Calculated properties

PtCoGeSi (Pm) (+3% biaxial strain in the (100) plane, other dimensions held) was studied in PET-OMAD-S (machine-learned potential), where its energy relative to the unstrained cell equals 26.09 meV/atom and its mean in-plane stress, positive in tension equals 9.415 GPa.

ZrNb2N3 (C2/m) was studied in DFT (PBEsol), where its density of states within about 0.4 eV of the Fermi level equals 0.414 states/eV per atom.